DFT results

| Formula | Symmetry | Case | Theory | Result |
|---|---|---|---|---|
| LiHgPS4 | I-4 | (101) surface | r²SCAN | surface energy σ 0.21 J m⁻² |
| Ca5Y3Se8 | R-3m, rhombohedral | - | r²SCAN+rVV10 | volume per atom 24.7 Å^3/atom |
| Sn4TeS3 | Pm, monoclinic | - | AFQMC on cohesion (with the RPA's size correction) | cohesive energy from auxiliary-field quantum Monte Carlo 3.591 eV/atom; correlation fraction of the cohesive energy (E_coh^corr/E_coh) 56 % |
| Al2GeTe | I-42d, tetragonal | - | HSE06, with r²SCAN's spin-orbit correction | calculated band-gap energy (Eg) in the PV cell 1.48 eV |
| FePt3 | P-6m2, hexagonal | - | r²SCAN | B0 237 GPa |
| TaMnP | Pnma, orthorhombic | - | r²SCAN | enthalpy of formation -0.78 eV/atom |
| titanium(I) fluoride (TiF) | R-3m, rhombohedral | - | r²SCAN+rVV10 | ρ 4.27 g/cm³; cohesion energy 5.42 eV/atom; electronic density of states at the Fermi level N(EF) 0.27 per eV per atom |
| rock-salt zirconium monoboride | Fm-3m, cubic | - | r²SCAN | B0 163 GPa |
| V5C2 | C2/c, monoclinic | - | r²SCAN | modulus of rigidity (G) 127 GPa; E 329 GPa |
| G-phase Ti6Ni7Al16 | - | - | r²SCAN | modulus of rigidity (G) 104 GPa; E 251 GPa |
| TaMn2B4 | Immm, orthorhombic | - | r²SCAN | enthalpy of formation -0.60 eV/atom |
| ScRhGe | P-62m, hexagonal | - | r²SCAN+rVV10 | magnetization M 0.00 Bohr magnetons per atom |